Formula; Space group; Case; Functional; Result
tetragonal Ga₂AlNP₂; I4̄m2, tetragonal; -2.4% (001) biaxial strain; hybrid DFT (HSE06); calculated minimum direct band gap 1.295 eV
triclinic ordered Mg₀.₅Cd₀.₅SiSb₀.₅P₁.₅; P1, triclinic; -; DFT (r2SCAN); "harmonic average of the effective mass of holes over crystal directions 0.292 m_e; highest Gamma-point phonon wavenumber of the calculated cell 466.8 cm^-1; MgCdSi₂P₄–MgCdSi₂Sb₄ mixing energy (I4̄ endmembers as reference) 34.35 meV atom⁻¹"